DFT results

crystal, symmetry, functional, average volume per atom [Å³ per atom]
Sn3GeO8, Pmmm, SevenNet-l3i5 (machine-learned potential), 11.9